Simulation summary

- electron-attachment-induced fragmentation of vapor-phase SiCl2 into SiCl⁻ and neutral Cl: ωB97M-V//ωB97X-D3(BJ) (remark: not checked against measurements) thermodynamic threshold energy at 0 K 3.43 eV
- dissociative electron capture by Cu(O2CH) in the gas phase to form Cu⁻ and O2CH: ωB97M-V//ωB97X-D3(BJ) (remark: not checked against measurements) thermodynamic threshold energy at 0 K 2.60 eV
- H⁻ formation from gaseous MgH(OH) by electron-induced ion-pair dissociation, leaving Mg(OH)⁺: B2GP-PLYP-D3(BJ)//ωB97X-D3(BJ) (remark: not checked against measurements) thermodynamic threshold energy at 0 K 9.81 eV
- GaHCl + F⁻ channel of DEA to gaseous GaHFCl: r²SCAN-D4//ωB97X-D3(BJ) (remark: not checked against measurements) thermodynamic threshold energy at 0 K 2.08 eV